First-principles data

When $\mathrm{V_{Ru}}^{×}$ in WRuGe$_2$ in Fm$\bar{3}$m, #225 (vs. pure elements, 32 atoms/cell) is calculated with PBEsol, the ΔE$_f$ is 1.52 eV.
When $\mathrm{V_{Ag}}^{×}$ (site 1 of 2) in CrAg$_3$S$_4$ in I$\bar{4}$2m, #121 (vs. pure elements, 32 atoms/cell) is calculated with rVV10 (remark: doubtful: it includes the strain energy of another functional's geometry), the ΔE$_f$ is 0.51 eV.